Crystal  Symmetry  System  Method  Result
NpFe2Si2  I4/mmm  237Np Mössbauer spectrum  DFT (r2SCAN)  isomer shift (IS) at the Np site relative to NpAl2 7 mm/s
Zr-Cu-Zn compound Zr4CuZn  I422  -  DFT (r2SCAN)  ε2^inter(0.5 eV) 109; ε2^inter(0.75 eV) 54; ε2^inter(1 eV) 47; ε2^inter(1.25 eV) 49; ε2^inter(1.5 eV) 37; ε2^inter(2 eV) 19
hafnium indium carbide Hf5In2C3  R-3m  -  DFT (r2SCAN)  ε2^inter(0.5 eV) 32; ε2^inter(0.75 eV) 26; ε2^inter(1 eV) 21; ε2^inter(1.25 eV) 18; ε2^inter(1.5 eV) 17; ε2^inter(2 eV) 18
Ca-Zn-Al compound Ca3ZnAl  Cmcm  -  DFT (r2SCAN)  nearest-neighbour Ca–Al distance 3.17 Å; nearest-neighbour Ca–Zn distance 3.18 Å
Li-Tl-In compound Li6Tl3In  P2_1/m  -  DFT (r2SCAN)  average partial charge on lithium by Bader partitioning 0.85 e; average partial charge on thallium by Bader partitioning -1.25 e; average partial charge on indium by Bader partitioning -1.37 e
GdCI  C2/m  -  r2SCAN+rVV10  volume per atom 25.2 Å³/atom
K3Fe5(PO4)6  C2/c  -  r2SCAN+U  m*_DOS (electrons) 18 m₀; effective DOS Nc (T = 300 K) 1.9e+21 cm^-3; energy of the next same-spin conduction band above the lowest conduction band 0.00 eV; hole effective mass 4.3 m₀; DOS effective mass m*_DOS (holes) 6.4 m₀; effective density of states in the valence band at room temperature 4.1e+20 cm^-3
chromium titanium oxide Cr7TiO12  P1  -  DFT (r2SCAN)  avg. spin mag. moment per Ti (own + induced) 0.73 Bohr magnetons